DFT results

Calculations on B4 C1 N4 [Amm2, #38] with GGA-PBE yield a D_calc of 1.62 g/cm^3, a decomposition energy ΔE_d (compound minus competing phases) of 112 meV per atom and a cohesive energy E_c of 7.00 eV atom⁻¹.

With r²SCAN, we obtain for Al1 B1 Cu2 Se4 [I-4, #82] a D_calc of 5.20 g/cm^3, a decomposition energy ΔE_d (compound minus competing phases) of 35 meV per atom and a cohesive energy E_c of 3.92 eV atom⁻¹.

Calculations on Al2 Ra1 Se4 [I422, #97] with r2SCAN+rVV10 yield a D_calc of 4.74 g/cm^3, a decomposition energy ΔE_d (compound minus competing phases) of 7 meV per atom and a cohesive energy E_c of 4.34 eV atom⁻¹.

Calculations on Mn1 N1 Si1 Th1 [P4/nmm, #129] with r²SCAN yield a D_calc of 7.61 g/cm^3, a decomposition energy ΔE_d (compound minus competing phases) of 42 meV per atom, a cohesive energy E_c of 5.70 eV atom⁻¹ and a density of states at the Fermi energy of 0.21 per eV per atom.

Calculations on B2 Ba1 Mg1 O5 [C2, #5] with r²SCAN yield a D_calc of 3.70 g/cm^3, a decomposition energy ΔE_d (compound minus competing phases) of 23 meV per atom and a cohesive energy E_c of 6.28 eV atom⁻¹.

With r²SCAN, we obtain for Co4 Lu1 Mn1 [F-43m, #216] a D_calc of 9.53 g/cm^3, a decomposition energy ΔE_d (compound minus competing phases) of -28 meV per atom, a cohesive energy E_c of 4.60 eV atom⁻¹ and a density of states at the Fermi energy of 1.07 per eV per atom.

With r²SCAN, we obtain for Os1 Si1 V1 [Pnma, #62] a D_calc of 10.75 g/cm^3, a cohesive energy E_c of 6.29 eV atom⁻¹ and a density of states at the Fermi energy of 0.317 per eV per atom.

When Ag2 Hg1 S4 Sn1 (orthorhombic) is measured, the density is 5.774 g/cm³ (calculated from lattice parameters, X-ray). Calculations on Ag2 Hg1 S4 Sn1 [I-42m, #121] with GGA-PBE yield a D_calc of 5.42 g/cm^3, a decomposition energy ΔE_d (compound minus competing phases) of -12 meV per atom, a cohesive energy E_c of 2.81 eV atom⁻¹ and a density of states at the Fermi energy of 0.005 per eV per atom.

Calculations on I1 Rh1 Te2 [Pca21, #29] with PBE+D3 yield a D_calc of 7.55 g/cm^3.

With r2SCAN+rVV10, we obtain for Ge1 Mg3 S4 [Cmmm, #65] a D_calc of 3.13 g/cm^3, a decomposition energy ΔE_d (compound minus competing phases) of 86 meV per atom and a cohesive energy E_c of 4.01 eV atom⁻¹.

Calculations on Eu1 F6 Zr1 [Fm-3m, #225] with GGA-PBE yield a D_calc of 3.34 g/cm^3, a decomposition energy ΔE_d (compound minus competing phases) of -38 meV per atom and a cohesive energy E_c of 5.68 eV atom⁻¹.

Calculations on Mg3 Rh1 [P-1, #2] with r²SCAN yield a D_calc of 4.07 g/cm^3, a decomposition energy ΔE_d (compound minus competing phases) of 28 meV per atom, a cohesive energy E_c of 2.96 eV atom⁻¹ and a density of states at the Fermi energy of 0.44 per eV per atom.

When Cu2MgSiSe4 (Pmn21) is measured, the density is 4.676 g/cm³ (orthorhombic, single crystal, calculated from X-ray cell). Calculations on wurtzite-stannite Cu2MgSiSe4 with r2SCAN+rVV10 yield a D_calc of 4.74 g/cm^3, a decomposition energy ΔE_d (compound minus competing phases) of 22 meV per atom and a cohesive energy E_c of 3.84 eV atom⁻¹.

Calculations on Na2FeTeO6 [C2/c] with r²SCAN yield a D_calc of 4.47 g/cm^3 and a cohesive energy E_c of 4.14 eV atom⁻¹.

With GGA-PBE, we obtain for MnVF4 [Cmmm] a D_calc of 3.84 g/cm^3 and a cohesive energy E_c of 4.71 eV atom⁻¹.

Measurements on Cu1 Fe2 O4 (spinel) find a density of 5.42 g/cm³ (293 K). Calculations on Cu1 Fe2 O4 [R3m, #160] with r²SCAN yield a D_calc of 5.43 g/cm^3, a decomposition energy ΔE_d (compound minus competing phases) of 81 meV per atom, a cohesive energy E_c of 4.86 eV atom⁻¹ and a density of states at the Fermi energy of 0.08 per eV per atom.

With GGA-PBE, we obtain for Bi1 Rb1 S2 [R-3m, #166] a D_calc of 5.05 g/cm^3, a decomposition energy ΔE_d (compound minus competing phases) of -59 meV per atom and a cohesive energy E_c of 3.14 eV atom⁻¹.

Calculations on Al1 As2 Na1 Rb2 [Ibam, #72] with GGA-PBE yield a D_calc of 3.42 g/cm^3, a decomposition energy ΔE_d (compound minus competing phases) of -58 meV per atom and a cohesive energy E_c of 2.56 eV atom⁻¹.

With r2SCAN+U, we obtain for Cr1 F5 Rb3 Te1 [C2/m, #12] a D_calc of 3.51 g/cm^3 and a decomposition energy ΔE_d (compound minus competing phases) of 79 meV per atom.

Calculations on Cu1 Na1 Te1 [Pnma, #62] with r2SCAN+rVV10 yield a D_calc of 5.54 g/cm^3 and a cohesive energy E_c of 3.15 eV atom⁻¹.

With r²SCAN, we obtain for C1 Cl2 Mg2 N2 [C2/m, #12] (spin-paired calculation) a D_calc of 2.54 g/cm^3 and a cohesive energy E_c of 4.59 eV atom⁻¹.

With r²SCAN, we obtain for Fe1 H1 O5 Sc2 [Cc, #9] a D_calc of 3.64 g/cm^3, a decomposition energy ΔE_d (compound minus competing phases) of 82 meV per atom and a cohesive energy E_c of 5.96 eV atom⁻¹.

Calculations on Ag1 F5 Lu1 Na1 [C2221, #20] with r²SCAN yield a D_calc of 5.91 g/cm^3 and a cohesive energy E_c of 4.79 eV atom⁻¹.

With DFT-LDA, we obtain for As2 K5 N9 O4 [P1, #1] a D_calc of 2.74 g/cm^3.